Simulation summary

Within PBEsol, with HSE06's band energies, beryllium monoxide (Pbam, No. 55) (carriers: holes) is found to have a μp along the axis of maximum hole mobility, from full matrix elements of 250 cm²/(V s), a p-type weighted mobility μp(md*/m0)^(3/2) of 280 cm²/(V s), a momentum scattering time of holes of 91 fs, an acoustic-phonon contribution to the hole resistivity, to the nearest 5% of 10 % and a hole density-of-states effective mass (HSE06 bands) of 1.79 mₑ.